DFT results

Q: What does r2SCAN give for AlMg30CuO32 (P4/mmm)?
A: The number of 3d electrons per copper atom in filled states is 9.9, the barycentre of the filled part of the Cu 3d band referenced to the valence band edge Ev is -0.91 eV, the number of 3p electrons per aluminum atom in filled states is 0.7, the barycentre of the filled part of the Al 3p band referenced to the valence band edge Ev is -7.17 eV, the number of 2p electrons per oxygen atom in filled states is 5.5 and the barycentre of the filled part of the O 2p band referenced to the valence band edge Ev is -5.38 eV.

Task: estimate the r²SCAN+rVV10 result for Rb2VS3 (C2/m).
Answer: enthalpy of formation -1.40 eV per atom

Task: estimate the r2SCAN result for AuPdSe4 (C2/m).
Answer: Bader partial charge averaged over Pd sites 0.29 e, Bader partial charge averaged over Au sites 0.11 e and Bader partial charge averaged over Se sites -0.10 e

Q: What does r2SCAN give for Pb3Na6P4S16 (R3m)?
A: The E_above_hull is 0.0 meV per atom, the crystal binding energy relative to isolated atoms is 3.45 eV per atom, the crystal density is 3.41 g/cm^3 and the energy of formation including the spin-orbit interaction is -0.815 eV per atom.
Measurements on Pb3Na6P4S16 (β (cubic)) find a density of 3.584 g/cm³ (173 K, from X-ray cell).

Task: estimate the r²SCAN+rVV10 result for Pu2CeRb3Se6 (C2/m).
Answer: E_above_hull 0.0 meV per atom, crystal binding energy relative to isolated atoms 4.43 eV per atom, crystal density 5.85 g/cm^3 and energy of formation including the spin-orbit interaction -1.874 eV per atom

Task: estimate the r2SCAN result for Al4GaCu7 (P-1).
Answer: CIELAB lightness 83, a* value -1, b* value -3 and C* (CIELAB color) 3

Q: What does r²SCAN+U+rVV10 give for CrFeO2F2 (Pmm2)?
A: The hole effective mass along [010] is 1.3 m_e and the mh* (∥ a) is 11 m_e.

Q: What does r2SCAN give for Y2CuSi3 (P6/mmm)?
A: The number of 4d electrons per yttrium atom in filled states is 2.3, the occupied Y 4d band center relative to the Fermi level is -2.58 eV, the number of 3d electrons per copper atom in filled states is 9.7, the occupied Cu 3d band center relative to the Fermi level is -4.12 eV, the number of 3p electrons per silicon atom in filled states is 3.1 and the occupied Si 3p band center relative to the Fermi level is -3.81 eV.